DFT results

reaction Ni(tmeda)Cl2* → Ni(CH3N(CH2)CH2CH2N(CH3)CH3)Cl2* + H* on Al/Ni-terminated NiAl(110) precovered with 11.0 H per nm², 1.64 nm² cell, tmeda: tetramethylethylenediamine; rev-vdW-DF2; C-H distance in the transition state (breaking bond) 1.66 Å; magnitude of the transition state's imaginary frequency (rigid slab) 1065 cm-1; net Bader charge on the adsorbate in the transition state -1.19 e; zero-point correction to the forward barrier -0.18 eV
α-Al2O3 [R-3c], Ca on Al's site next to Hf on Al's site, charge +2, spin 1, about C1 symmetry, nucleus: O with 3 Al at 1.87 to 1.94 Å, 1 O at 2.13 Å and 1 Ca at 2.14 Å, 5.83 Å from the atom with the most spin; HSE06 hybrid DFT; principal ¹⁷O hyperfine value (smallest in size) 2.31 MHz; principal ¹⁷O hyperfine value (middle in size) 2.48 MHz; principal ¹⁷O hyperfine value (largest in size) -108 MHz; core-polarization part of the isotropic ¹⁷O hyperfine coupling 30.6 MHz
HF-adsorbed anatase TiO2(001) (1.6 HF/nm², initially bare), 1.28 nm^2 surface supercell; r2SCAN+rVV10 (remark: a rebuilt layer, which a real surface needn't reach; from a provisional projection; the starting surface has a lower form); mean H-O ICOHP (added H bonded to 1 O) -9.53 eV; mean H-O bond order ICOBI (added H bonded to 1 O) 0.72
wurtzite AlN with Ca on 8.33% of the cation sites and Ti on 8.33% of the cation sites, (0001) film at -1% biaxial strain, one quasi-random Al40Ca4Ti4N48 cell, uniform polarization reversal through the layered hexagonal structure; r2SCAN+rVV10; volume per cation site (at the transition state) 19.43 Å³; c/a ratio (at the transition state) 1.438; calculated band gap (at the transition state) 1.33 eV
α-cristobalite SiO2(101) with 4.9 single silanols per nm², C atom (in a molecule with no bond to the surface; bonded to H and 2 C; one of 2 alike) of intact adsorbed Ni(acac)2, coverage 0.61 per nm²; HSE06 ΔSCF on r2SCAN+rVV10 geometries (remark: its lab check passed, but had no case like this); core-level C 1s binding energy (from the vacuum level of the adsorbate-free surface, calibrated to one measured line) 289.97 eV
SiMe3Cl adsorbed on AlN(0001), with three F for every four top Al atoms, coverage 1.00 per nm², reacted: split into SiC3H9 (on F) and Cl (on Al), 1 Si-Cl bond opened; RPBE-D3//r2SCAN+rVV10 (remark: not checked against measurements; the slab has an unscreened polarization field; other products may be lower); reactive adsorption energy from the gas (negative if exothermic) -1.90 eV
hafnium zirconium oxide HfZrO4 [Pc, No. 7], Si–Si defect pair (Si_Hf–Si_Hf), polar orthorhombic phase, Hf and Zr in alternate (001) planes, charge +1, spin 1/2, about C1 symmetry, nucleus: O with 1 Si at 1.81 Å and 2 Zr at 2.33 to 2.66 Å, with the most spin; HSE06 hybrid DFT (remark: a lower, rearranged state exists); principal ¹⁷O hyperfine value (smallest in size) 63.0 MHz; principal ¹⁷O hyperfine value (middle in size) 63.3 MHz; principal ¹⁷O hyperfine value (largest in size) -278 MHz; core-polarization part of the isotropic ¹⁷O hyperfine coupling 98.2 MHz
Si4O5N2 on (001)-oriented Si, added F atom (bonded to 1 Si at 1.62 Å; 0.6 Å into the Si from the interface) at a regular Si-Si bond with added F (charge 0; spin moment 1 μB; 0.9 Å into the Si from the interface) in a stack; HSE06 hybrid DFT (remark: one small model of the interface; a bond of the stack has broken); intrinsic-atomic-orbital (IAO) charge of F (ground state) -0.54 e
indium gallium oxide (amorphous, 2 In per 1 Ga), O atom (neighbours In at 2.09 Å (which has 4 O), In at 2.11 Å (6 O), In at 2.29 Å (5 O), In at 2.49 Å (7 O); 2.86 Å from the defect) at an O vacancy holding two H (charge 0; as two H on metals; the missing O was bonded to 2 In and 2 Ga; nearest metals In at 1.9 Å, Ga at 2.1 Å, In at 2.1 Å, Ga at 2.9 Å and Ga at 3.4 Å); LAK on r2SCAN geometries (remark: such values missed their lab check; a learned potential made the glass; includes a lasting rearrangement of the glass); quadrupole coupling C_Q of ¹⁷O 1.98 MHz; field-gradient asymmetry η 0.12
the reaction Ir(EtCp)(cod)* → Ir(EtCp)* + cod* on Ir(211) precovered with 7.7 O per nm², 1.82 nm² cell, cod: 1,5-cyclooctadiene; harmonic transition-state theory on rev-vdW-DF2 (remark: this method missed its lab check on clean surfaces' barriers; may be too fast, as any rise to the separated fragments isn't counted); log10 of the forward rate constant in s⁻¹ (200 °C) -1.1; log10 of the forward rate constant in s⁻¹ (300 °C) 1.6; log10 of the forward rate constant in s⁻¹ (400 °C) 3.4
interstitial H near the interface of HfO2 on Ge(001), 1.2 Å into the Ge from interface 2, the lower (001) face of Ge against HfO2, bonded to 1 O at charge +1, bonded to 1 O at charge -1; HSE06 hybrid DFT (remark: one site in one model; one charge is only metastable; includes a wider rearrangement of the stack; its depth differs with its charge; this method missed its lab check; includes rebonding); vertical level above valence band of Ge (charge 0 to +1) 0.01 eV; relaxation energy after the vertical transition (charge 0 to +1) 0.94 eV; mass-weighted displacement ΔQ between the charge states (+1/0) 24.2 amu^½ Å
short-circuited Ru(0001)/Pca2_1-ZrO2(111)/Ru(0001) heterostructure, 6 cation planes thick, hcp Ru strained to fit the film, abrupt single-domain model, polarization counted from cubic fluorite, with 1/2 H added for each outermost cation at its top interface, polarized away from the top interface, at the interface that the polarization points away from; r2SCAN+rVV10 (remark: not checked against measurements); areal density of contacts from the film's Zr to the electrode's Ru 28.4 per nm²; shortest length of contacts from the film's Zr to the electrode's Ru 3.09 Å; mean length of contacts from the film's Zr to the electrode's Ru 3.50 Å
gallium nitride GaN, Fe–Be defect pair (Fe_Ga–Be_i), charge +1, Cs symmetry, local vibrational mode: the 4th highest of 7, in a phonon gap; r2SCAN meta-GGA; share of the mode's kinetic energy (on an N 1.64 Å from the defect's Be, the higher in share of 2 such) 0.29; share of the mode's kinetic energy (on an N 1.64 Å from the defect's Be, the lower in share of 2 such) 0.26; share of the mode's kinetic energy (on an N 1.79 Å from the defect's Be) 0.18; share of the mode's kinetic energy (on the defect's Be) 0.12; share of the mode's kinetic energy (on a Ga 2.27 Å from the defect's Be) 0.03; share of the mode's kinetic energy (on a Ga 2.28 Å from the defect's Be) 0.02
monoclinic HfO2(001) slab supported on non-crystalline SiO2, Hf atom (bonded to 6 O at 2.10 to 2.60 Å and 1 Hf at 3.56 Å; 1.8 Å from the defect's centre; 6.4 Å into the monoclinic HfO2 from the other interface) at an O vacancy (charge -2; 5.9 Å into the monoclinic HfO2 from the interface) in a stack; HSE06 ΔSCF (remark: atoms' shifts narrowly missed their lab check; one small model of the interface; the frozen core made Hf's shifts 21% too large in test molecules); core-level Hf 4f binding-energy shift (relative to the same atom without the defect) -2.12 eV
a single Ag adatom on bare monoclinic HfO2(-111); GGA-PBEsol (remark: the same calculation in r2SCAN+rVV10 missed its lab check on barriers); hopping diffusion barrier in the easiest direction 0.298 eV; hopping diffusion barrier in the second easiest direction 0.298 eV
tantalum nitride TaN [Fm-3m, No. 225], suspended (100)-oriented film, 0.22 nm in thickness,, conduction along [011] at 300 K, thickness of 1 atomic plane; PBEsol on rescaled r2SCAN geometries (remark: not checked against measurements); ballistic conductance per width 5.72 G₀/nm; ballistic conductance per cross-sectional area 2.03 ×10¹⁵ S/m²; ratio to the bulk's ballistic conductance per area 1.22; ratio to the bulk's conductivity (at the same constant relaxation time) 0.820; share of the ballistic conductance in the majority spin channel 52 %
Ca at the Cu(111)/TiN(111) coincidence interface with N-terminated TiN, A = 0.66 nm² per solute, coincidence lattice of 4:3 surface meshes, azimuthal rotation 30°, TiN strained by -2.4% and -2.4%; r2SCAN meta-GGA (remark: not checked against measurements; an idealized interface, with no sites tried inside the TiN; may depend strongly on the coverage; the two sides sheared, so it depends on the coverage); segregation energy from a substitutional site in bulk Cu (negative if bound) (most stable site) -1.96 eV
adsorbed CH3CHCHC(CH3)O on θ-CuAl2(101) with mixed Al/Cu termination; rev-vdW-DF2 (remark: this method missed its lab check on binding energies); harmonic free energy of adsorption at 10 Pa (200 °C) -0.36 eV; harmonic free energy of adsorption at 10 Pa (300 °C) -0.07 eV; harmonic free energy of adsorption at 10 Pa (400 °C) 0.22 eV
amorphous InGaZnO4 surface with OH at an areal density of 6.9 nm⁻², N atom (in C8H20N2OTa; bonded to C and Ta) of the adsorbed product of the step O-Ta(NtBu)(NEt2)2* + H2O → O-Ta(NtBu)(NEt2)(OH)* + HNEt2 (earlier: Ta(NtBu)(NEt2)3 binds at O-H and loses NEt2 as HNEt2), surface concentration Γ = 0.86 nm⁻²; PBEsol ΔSCF on r2SCAN+rVV10 geometries (remark: its lab check passed, but had no case like this; one small patch, and a learned potential made the glass; the surface is metastable, as it has a lower form; the product may have lower forms); core-level N 1s binding energy (from the vacuum level of the adsorbate-free surface, calibrated to one measured line) 401.02 eV
2H-MoTe2:V (P63/mmc, [V] = 2.6×10²⁰ cm⁻³, 2% of Mo sites), non-SOC calculation, bulk layered phase, ordered array of charge-neutral dopants, undoped lattice constants from r2SCAN+rVV10; LAK on r2SCAN+rVV10 geometries (remark: not checked against measurements); magnetic moment per dopant 0.46 μB; magnetic moment on V 0.24 μB; magnetic moment on V's neighbors -0.07 μB
the reaction HCHO* → HCO* + H* on Mo(110) precovered with 1.1 PhMe per nm², 1.75 nm² cell; harmonic transition-state theory on rev-vdW-DF2 (remark: this method missed its lab check on clean surfaces' barriers; any barrier to entering the layer is left out); log10 of the reaction probability per collision from the gas (300 °C, if the layer doesn't block it) 0.0
amorphous Ga2O3, O atom (bonded to 3 Ga; 3.26 Å from the defect) at interstitial H (charge +1; as a hydroxyl; nearest metals Ga at 2.4 Å, Ga at 2.5 Å, Ga at 3.0 Å, Ga at 3.1 Å and Ga at 3.2 Å); LAK on r2SCAN geometries (remark: such values missed their lab check; a learned potential made the glass); quadrupole coupling C_Q of ¹⁷O 4.79 MHz
zb-Zn0.67Mg0.33O:Y with Y on 12.5% of cation sites and compensating cation vacancies on 6.25%, relaxed lattice parameters and positions (zero stress), one Zn23Mg16Y6O48 SQS, no configurational averaging; r2SCAN+rVV10 (remark: not checked against measurements); energy relative to the wurtzite phase 32.3 meV per formula unit
the reaction N2O* → N2* + O* on Rh(111) precovered with 1.9 (Cp) per nm², 1.57 nm² cell; optB88-vdW//rev-vdW-DF2 (remark: the same calculation in rev-vdW-DF2 missed its lab check on clean surfaces' barriers); activation barrier from the adsorbed reactant 0.05 eV; reverse activation barrier from the separately adsorbed products 2.45 eV; energy of the transition state relative to the gas-phase reactant -0.80 eV
OH/RhSi(011) (MnP-type, b < a < c setting, Si-terminated) with 12.6 Si/nm² preadsorbed, cell cross-section 1.58 nm^2; RPBE//rev-vdW-DF2 (remark: the same calculation in rev-vdW-DF2 missed its lab check on clean surfaces; the surface itself rearranges; the layer rearranges into a higher form than its reference, and a lower one may exist; the search may have missed a lower arrangement of the layer); formation energy (against H2O(g) and H2(g)) -0.73 eV; change in adsorption energy from the clean surface (positive if weaker) 0.22 eV
wurtzite GaN with Mg on 37.5% of the cation sites and W on 12.5% of the cation sites, stress-free, one quasi-random Ga24Mg18W6N48 cell, lowest unconstrained path found for polarization reversal in 48 formula units; GGA-PBEsol (remark: not checked against measurements); switching barrier 58.1 meV per formula unit
dissociation of adsorbed SiHCl3 into adsorbed SiHCl2 and Cl on the Br-covered, Si-terminated NbSi2(10-12) surface (6.5 Br nm⁻²), cell cross-section 1.53 nm^2; harmonic transition-state theory on RPBE//rev-vdW-DF2 (remark: the surface itself rearranges; the layer rearranges into a higher form than its reference, and a lower one may exist; the reactant is unbound in this method, so this means little); log10 of the forward rate constant in s⁻¹ (200 °C) -27.5; log10 of the forward rate constant in s⁻¹ (300 °C) -20.7; log10 of the forward rate constant in s⁻¹ (400 °C) -15.9
amorphous In2O3, O atom (neighbours In at 2.06 Å (which has 5 O), In at 2.17 Å (6 O), In at 2.20 Å (4 O); 2.69 Å from the defect) at an O vacancy with one H 2.8 Å away (charge -1; as H on metal; the missing O was bonded to 4 In; the metals nearest to the vacant site are In at 1.8 Å, In at 2.1 Å, In at 2.1 Å, In at 2.6 Å and In at 3.7 Å); r2SCAN ΔSCF (remark: not checked against measurements; a learned potential made the glass; it may ionize in a larger cell; metals trap two of the electrons, and in HSE06 such forms are almost never as stable as charge +1; without the cell's charged background, about 0.2 eV higher per unit of positive charge); core-level O 1s binding-energy shift (relative to its element's mean in the defect-free film) -0.51 eV
amorphous In-Ga-Zn-O (In:Ga:Zn = 5:1:6), O atom (bonded to 3 In and 1 Ga at 1.90 to 2.29 Å), defect-free, melt-quenched sample 6; r2SCAN meta-GGA (remark: such values missed their lab check; a learned potential made the glass); quadrupole coupling C_Q of ¹⁷O -2.07 MHz; field-gradient asymmetry η 0.79
Pt on Se's site in free-standing monolayer InSe; r2SCAN+rVV10 (remark: not checked against measurements); formation energy when neutral (from fcc Pt and solid Se) 2.44 eV
CH* dissociation to C* and H* on the Si/Ti termination of Ti5Si3(0001); harmonic transition-state theory on RPBE//rev-vdW-DF2 (remark: the program warned about an electronic state; an adsorbed atom has sunk below the surface); log10 of the backward rate constant in s⁻¹ (300 °C, per site at unit coverages) -19.4
indium gallium oxide (amorphous, 1 In per 2 Ga), Ga atom (bonded to 4 O at 1.80 to 1.90 Å) (the 3rd highest in coupling of 5 such), defect-free, melt-quenched sample 6; r2SCAN meta-GGA (remark: such values missed their lab check; a learned potential made the glass); quadrupole coupling C_Q of ⁷¹Ga 9.4 MHz; field-gradient asymmetry η 0.07